Simulation summary

Task: estimate the LDA result for Zr4GaCo (I422) (remark: doubtful: it includes the strain energy of another functional's geometry).
Answer: energy of mixing from Zr2Co and Zr2Ga in the I4/mcm structure 43.24 meV/atom